Simulation summary

When Rb2Li2Mg3H4F6 in I4/mmm is calculated with r²SCAN+rVV10, the density is 3.14 g/cm³, the energy above competing phases is 34 meV/atom and the cohesive energy is 3.72 eV/atom. We ran r²SCAN+rVV10 on K3NaMg2Si2O8 in Pc and found that its density is 2.83 g/cm³, its energy above competing phases is 2 meV/atom and its cohesive energy is 5.20 eV/atom. We ran r²SCAN on SrCaAgInAs2H2 in Pmna and found that its formation energy is -0.66 eV/atom. We ran r²SCAN on BaAu6O4 in Fm-3m and found that its mean screening shift of O 1s is 1.05 eV. When the (101) facet of NiP2 (nickel diphosphide) in Pnnm (ISPIN = 1) is calculated with r²SCAN, the surface energy is 0.93 J/m2. When FeAl3N4 in P-43m is calculated with r²SCAN, the shear modulus is 108 GPa and the Young's modulus is 275 GPa. We ran PBEsol on Ti3N5 in P4/mmm and found that its density is 4.32 g/cm³, its energy above competing phases is 106 meV/atom and its states at Fermi level is 0.45 per eV per atom. When the (001) facet of Ba2NbO4 in I4/mmm is calculated with r²SCAN, the surface energy is 0.49 J/m2. When PbSc2S4 in Pnma is calculated with r²SCAN, the shear modulus is 37 GPa and the Young's modulus is 96 GPa. We ran r²SCAN+rVV10 on Hf2Sb3 in P4/nmm and found that its bulk modulus is 92 GPa. When PbSn2GeTe4 in Cm is calculated with HSE06, the calculated least direct gap is 0.64 eV. When Mg4VO5 in P-3m1 (temperature: 300) is calculated with r²SCAN+U (remark: without scattering by spins), the mean lattice thermal conductivity with one isotope of each element at 300 K by the Boltzmann equation in r2SCAN+U is 27.49 W/(m K). When ZnGa2SnP4 in I-4 is calculated with r²SCANh, the volume is 21.3 Å³/atom. When the (310) facet of CsHgBr3 in Pm-3m is calculated with r²SCAN+rVV10, the surface energy is 0.21 J/m2. When Ca4CrV3O12 in P-1 is calculated with derived from Berry phases for the Born charges (r²SCAN+U), the largest principal Born charge of V is 10.25 e. When TiTaC2 in P4/mmm is calculated with r²SCAN, the shear modulus is 229 GPa and the Young's modulus is 550 GPa.